{"compound": "elemental iron", "space_group": "Fmmm", "method": "r2SCAN, with faces that a learned potential relaxed and DFT didn't", "formation energy of a 5 nm particle, from slabs that a learned potential relaxed and DFT didn't [eV per atom]": 0.292}
{"compound": "AlIn4As5(11-2) surface", "space_group": "C2", "method": "r²SCAN", "surface energy [J/m2]": 0.62}
{"compound": "Sc2Rh3Bi2", "space_group": "P4/mmm", "method": "r²SCAN", "density [g/cm³]": 9.19, "cohesive energy [eV/atom]": 4.78, "states at Fermi level [per eV per atom]": 0.586}
{"compound": "MoY6O12", "space_group": "R-3", "method": "HSE06", "volume [Å³/atom]": 13.4}
{"compound": "Al6KCsO4N4", "space_group": "C222", "system": "pair: Cs K", "method": "PET-MAD, in a cluster expansion on structures that the potential relaxed and DFT didn't", "remark": "not scaled to DFT", "share of antisites at 1000 K by a learned potential's cluster expansion, scaled to DFT [%]": 50, "ordering energy by a learned potential's cluster expansion, scaled to DFT [meV per atom]": 3}
{"compound": "AlFe6Nb4Si", "space_group": "P-3m1", "method": "r²SCAN", "formation energy [eV/atom]": -0.27}
{"compound": "Al2Fe3Si4(043) surface", "space_group": "Cmcm", "system": "no spin", "method": "r²SCAN", "surface energy [J/m2]": 2.11}
{"compound": "Ti5Li11O16", "space_group": "P-1", "method": "HSE06", "calculated least direct gap [eV]": 4.61}
{"compound": "GdCa6NaF16", "space_group": "P-6m2", "system": "gap: HSE06, wavelength: 589, thickness: 500", "method": "r²SCAN", "calculated Kane energy of the transition across the least direct gap [eV]": 0.00}
{"compound": "Sn7CsSe8S6", "space_group": "R-3", "method": "r2SCAN+rVV10", "density [g/cm³]": 4.12, "energy above competing phases [meV/atom]": 25, "cohesive energy [eV/atom]": 3.50, "states at Fermi level [per eV per atom]": 0.24}
{"compound": "Ga2Ni7O10", "space_group": "P-1", "method": "r2SCAN+U", "shear modulus [GPa]": 101, "Young's modulus [GPa]": 257}
{"compound": "SnAl2ZnP4", "space_group": "I-4", "system": "interstitial H", "method": "r2SCAN+rVV10", "remark": "may include the filling of a band", "binding energy of one added H atom [eV]": -1.66}
{"compound": "RuNiHf2Sb2(100) surface", "space_group": "I-42d", "system": "no spin", "method": "r²SCAN", "surface energy [J/m2]": 1.91}
{"compound": "InAu3Sb2", "space_group": "I4/mmm", "system": "neutral In vacancy, In-rich", "method": "r²SCAN", "formation energy [eV]": 1.40}
{"compound": "Ni6Mo2As2O17", "space_group": "R32", "method": "r2SCAN+U+rVV10", "remark": "the magnetic order is undecided", "largest atomic moment [μB]": 1.70, "magnetisation [T]": 0.16, "lead of parallel spins over the best other order [meV per magnetic atom]": -10.7}
{"compound": "In3AgSe5", "space_group": "C2221", "method": "r2SCAN+rVV10", "net magnetic moment [μB/atom]": 0.00}